First-principles data

harmonic transition-state theory on rev-vdW-DF2 run on NH3* → NH2* + H* on Ir(211) precovered with 9.1 NH/nm², periodic surface cell of 1.09 square nanometres (remark: this method missed its lab check on clean surfaces' barriers) finished: log10(kf/s⁻¹) at 200 °C = -0.4, log10(kf/s⁻¹) at 300 °C = 1.9, log10(kf/s⁻¹) at 400 °C = 3.6, log10 of the unblocked reaction probability per gas-surface encounter at 300 °C (no blocking by the layer) = -7.3